formula	space group	case	method	remark	result
NaCdSbS3	C2/c	(110) surface, 8.5 Å film	LDA	doubtful: it includes the strain energy of another functional's geometry	surface energy 0.43 J/m²
Rh₃Co₄	R3m, No. 160	-	PBEsol+DMFT	-	calculated band gap 0.00 eV